First-principles data

formula & space group & case & theory & remark & result \\
\hline
β-Ag$_2$Te & P2$_1$/c & +1.5% shear deformation between [010] and [100] & r²SCAN+D3(BJ) & doubtful & N(E) within ~0.4 eV of E$_F$ 0.040 states/eV per atom \\
ordered Sn$_{0.5}$Ge$_{0.5}$Si$_2$As$_4$ & Pm & - & optB88-vdW & - & N(E) within ~0.4 eV of E$_F$ 0.267 states/eV per atom \\
SrZrRu6Si4 & P6/mmm & - & PBE & - & N(E) within ~0.4 eV of E$_F$ 0.838 states/eV per atom \\
Mo3ReS5Se3 & P3m1 & - & PBE+D3(BJ) & - & N(E) within ~0.4 eV of E$_F$ 0.248 states/eV per atom; spin polarisation of the electronic states near the Fermi level 19.21 %; highest spin magnetic moment among all atomic sites 0.343 μ_B \\